amorphous InGaZnO4 with 6.9 OH per nm², Al atom (bonded to O and 2 C, and to O of the surface) of intact adsorbed AlMe2(OiPr), coverage 0.86 per nm² by r²SCAN+rVV10 (remark: one small patch, and a learned potential made the glass; the surface is metastable, as it has a lower form; a bond of the surface opens) → bond length Al-O 1.85 Å, shortest bond length Al-C 1.97 Å, longest bond length Al-C 1.99 Å, bond length Al-O (to the surface) 1.78 Å, height above the adsorbate-free surface's top heavy atom 1.2 Å
pristine α-Al<sub>2</sub>O<sub>3</sub>(0001), surface Al atom (bonded to 3 O, and to N of the adsorbate; 0.4 Å above the adsorbate-free surface's top heavy atom) beside intact adsorbed SiMe3(NMe2), adsorbed at a surface density of 0.73 × 10¹⁴ per cm² by r²SCAN+rVV10 → bond length Al-O 1.73 Å, bond length Al-N (to the adsorbate) 1.99 Å
low-cristobalite SiO<sub>2</sub> (101) facet terminated by single silanols at 4.9/nm², Al atom (in C3H9AlNO; bonded to O and N, and to 2 O of the surface) of the adsorbed product of the step O-AlMe(OiPr)* + NH3 → O-Al(NH2)(OiPr)* + CH4 (earlier: AlMe2(OiPr) monomer binds at O-H and loses Me as CH4), adsorbed at a surface density of 0.61 × 10¹⁴ per cm² by r²SCAN+rVV10 (remark: the product may have lower forms) → bond length Al-O 1.72 Å, bond length Al-N 1.83 Å, shortest bond length Al-O (to the surface) 1.72 Å, longest bond length Al-O (to the surface) 1.94 Å, height above the adsorbate-free surface's top heavy atom 0.7 Å
(10-10) surface of AlN with one OH group bound to each outermost aluminum atom and one hydrogen atom to each outermost nitrogen atom, surface Al atom (bonded to O and 3 N; 1.6 Å below the surface's top heavy atom; one of 6 alike) by r²SCAN+rVV10 (remark: the surface is metastable, as it has a lower form) → bond length Al-O 1.73 Å, shortest bond length Al-N 1.89 Å, longest bond length Al-N 1.90 Å
sinoite (disilicon dinitride oxide), complex of Al at the Si position and Al at the Si position (Al<sub>Si</sub>–Al<sub>Si</sub>), defect charge -1, C1 point symmetry by PBEsol at r²SCAN's lattice → bond length Al-O (at the defect) 1.713 Å
clean Si-Co-Si trilayer-terminated CoSi<sub>2</sub>(111), Al atom (bonded to O and 2 C, and to Co of the surface) of intact adsorbed AlMe2(OiPr), adsorbed at a surface density of 0.91 × 10¹⁴ per cm² by r²SCAN+rVV10 (remark: at best metastable, as a reacted form is lower) → bond length Al-O 1.91 Å, bond length Al-C 1.98 Å, bond length Al-Co (to the surface) 2.61 Å, height above the adsorbate-free surface's top heavy atom 2.0 Å